| Crystal | Space group | Theory | Modulus of elasticity in shear [GPa] | Young's modulus E [GPa] | Poisson ratio (ν) | ρ [g cm⁻³] | B [GPa] | Universal anisotropy |
|---|---|---|---|---|---|---|---|---|
| C$_7$H$_4$O$_2$ClF | P-1 | r2SCAN+rVV10 | 6.9 | 18.2 | 0.31 | 1.84 | 14.1 | 7.4 |
| Ni$_2$MgF$_6$ | P-31m | r2SCAN+U | 50.5 | 131 | 0.30 | 4.35 | 107 | 0.49 |
| GaAgY$_3$ | Cmcm | r²SCAN | 31.8 | 81.4 | 0.28 | 5.77 | 60.9 | 0.58 |
| Sc$_2$AgS$_4$ | Fd-3m | r²SCAN | 16.3 | 45.4 | 0.40 | 3.56 | 72.2 | 0.73 |